First-principles data

H/Si(001)-(2×1) with rebonded SB-type steps, reaction Si2H6(g) + H* → Si2H5* + H2(g) (exchange with a surface group; the molecule's Si atom gives one of its own H atoms to the leaving group, and takes the surface's) at a surface Si atom that is rebonded to a step, lateral cell area of 4.73 nm² | r2SCAN+rVV10 | TS distance between the two Si atoms that become bonded 3.56 Å | R(Si-H) in the transition-state geometry, new bond 2.81 Å | TS distance between the two H atoms that become bonded 1.11 Å | length of the shortest of 3 scissile Si–H bonds in the TS geometry 1.50 Å | TS bond length r(Si–H), longest of 3 bonds broken in the reaction 1.64 Å | lower limit of the transition-state imaginary frequency 930 cm-1